Calculated properties

Compound & Space group & Theory & Conduction-band Fröhlich electron–phonon coupling constant & Fröhlich coupling constant α for holes & Average ħω_LO [meV] \\
\hline
Tl$_{2}$(C$_{2}$H$_{2}$O$_{4}$)(C$_{2}$O$_{4}$) & P2$_{1}$/c & r2SCAN+rVV10 and r2SCAN & 6.78 & 8.91 & 34 \\